aluminium (Al), thin film exposing the (110) face, about 7 Å thick, with Fe for the outermost Al
functional: GGA-PBE
near-Fermi-level density of states (DOS, window half-width ≈ 0.2 eV): 0.955 states/eV per atom
spin polarization around the Fermi energy: -45.13 %
maximum spin magnetic moment on a single atom: 1.326 Bohr magnetons

NiAs-type nickel bismuthide, neutral bismuth-on-nickel antisite defect (BiNi), 32-atom cell, Ni-rich
functional: GGA-PBEsol
energy of formation: 2.44 eV

wurtzite MgTe (P63mc), (11-20) surface, 11.5 Å film
functional: HSE06@PBE
calculated minimum direct energy gap: 3.345 eV
experiment: bulk MgTe (β, wurtzite, P63mc): band gap = 3.49 eV (direct)

InGa5PAs5 (Cm, #8), neutral missing gallium atom (VGa) (site 3 of 5), 36-atom cell
functional: GGA-PBE
average outward relaxation of the first-neighbor shell around the defect: -0.127 angstrom
maximum change in position of a host atom: 0.257 angstrom

SnSi2Ge3 (Cm, #8)
functional: GGA-PBE
calculated band gap: 0.22 eV

cesium monosilicide (CsSi) (Cmcm, #63), (001) face, 7.8 Å film
functional: GGA-PBEsol
ionization potential (IP): 2.34 eV

CdHgZn2S4 (P3m1, #156)
functional: r²SCAN
m_h* (harmonic average over directions): 0.438 m0

MoWIr2O8 (P-1, #2)
functional: TPSS
calculated band gap: 0.00 eV

Cd2As3P (C2, #5)
functional: GGA-PBEsol
heat of formation: -0.05 eV/atom

SrPbZrTiO6 (Pm, #6)
functional: GGA-PBEsol
remark: doubtful
m_h* (harmonic average over directions): 1.700 m0

TaNbP2 (Imm2, #44)
functional: GGA-PBE
heat of formation: -0.99 eV/atom

Ta2WMoS8 (Cm, #8)
functional: DFT-LDA
near-Fermi-level density of states (DOS, window half-width ≈ 0.4 eV): 0.410 states/eV per atom